Pd(100) surface carrying 0.8 adsorbed chlorine atoms per nm², with no termination before adsorption, 1.21 nm² cell | r2SCAN+rVV10 (remark: from a provisional projection; its electronic state is in doubt; r2SCAN+rVV10's magnetism here may be an artefact) | arithmetic mean of the Cl-Pd ICOHP over added Cl atoms bonded to 4 Pd: -1.29 eV | ICOBI_avg (Cl–Pd) for added Cl with 4 Cl–Pd bonds: 0.19